AgBr2Cl4Cs2In (I4/mmm, #139) was studied in MACE-MPA-0 (machine-learned potential), where its bulk modulus K equals 18 GPa. Within DFT-LDA, Br4Ca4Si (P-43m, #215) is found to have a volume of 33.0 Å³/atom. Within DFT (PBEsol), a neutral Ag vacancy (next to 8 Ag and 5 Cu) in Ag2Cu2Al (I4mm) (25-atom cell) is found to have a mean radial displacement of the defect's first coordination shell (positive outward) of -0.060 Å and a maximum atomic displacement in the host lattice of 0.227 Å. The neutral O vacancy (next to 6 Mg) in ordered Mg0.5Zn0.5O (R-3m, #166) (32-atom supercell, elemental reference states) was studied in SevenNet-0 (machine-learned potential), where its formation energy equals 7.36 eV. The neutral O vacancy (site 5 of 8) in InO8Sc3Zn2 (Cm, #8) (28-atom supercell, elemental reference states) was studied in DFT (r2SCAN) (remark: doubtful: it includes the strain energy of another functional's geometry), where its formation energy equals 4.63 eV. Within DFT (PBEsol), the (100) surface of Pt2Si (I4/mmm) (11.8 Å film) is found to have a work function φ of 5.31 eV. Experimentally, Pt2Si (I4/mmm) has a work function of 5.6 eV. Within DFT (PBEsol), a substitutional Pb impurity at the Na site (site 2 of 2) in Na2NbO6Ta (R3, #146) (1 in every 6 substituted) (remark: doubtful) is found to have a total spin moment per cell of 0.005 μ_B and a highest spin moment of any atom of 0.002 μ_B. Cu2GaInO4 (P-3m1, #164) was studied in DFT (PBEsol), where its E_f equals -1.24 eV/atom. Within RPBE, alpha-caesium chloride (110) (slab thickness = 8.4 Å) (remark: doubtful: it includes the strain energy of another functional's geometry) is found to have a surface energy σ of 0.08 J/m2. Within DFT (r2SCAN), the neutral Y vacancy in CaCu5-type Cu5Y (supercell of 36 atoms) is found to have an electronic density of states near the Fermi level (within about 0.4 eV) of 0.460 states/eV per atom. Within DFT (r2SCAN), a neutral As vacancy in Ag3As (P63/mmc) (24-atom cell) is found to have an electronic density of states near the Fermi level (within about 0.4 eV) of 0.289 states/eV per atom. Within DFT (PBE), ordered In0.5Ga0.5As (11-20) (R3m, #160) (slab thickness = 10.6 Å) is found to have an ionization potential of 4.89 eV. Neutral antisite Zn on the Cd sublattice (site 1 of 3) in Cd3S2Se2Zn (R3m, #160) (32-atom supercell, elemental reference states) was studied in SevenNet-0 (machine-learned potential), where its formation energy equals -0.13 eV. Within SevenNet-l3i5 (machine-learned potential), Al3NiRu (I4mm, #107) (remark: without LO-TO splitting) is found to have a highest Γ-point phonon frequency of 411 cm-1. Within DFT (PBE), MgO8Rh4Zn (F-43m, #216) is found to have a shear modulus (VRH average) of 56.00 GPa, an E_Hill of 151.6 GPa, an ω_max(Γ) of the simulation cell of 583.9 cm-1, an energy of mixing ΔE_mix (reference states: MgRh2O4 and ZnRh2O4, both in space group Fd-3m) of -1.674 meV/atom, a VRH Poisson's ratio of 0.353 and an aggregate compressional wave velocity VP of 6.154 km s⁻¹. CMoNNb (11-20) (P3m1, #156) (slab thickness = 8.8 Å) was studied in DFT (PBE), where its surface energy σ equals 2.33 J/m2.